Computed values

| compound | space group | method | density [g/cm³] | energy above competing phases [meV/atom] | cohesive energy [eV/atom] | states at Fermi level [per eV per atom] |
|---|---|---|---|---|---|---|
| Fe₇Ni₃ | P4/mmm | r2SCAN | 8.20 | 33 | 4.70 | 0.65 |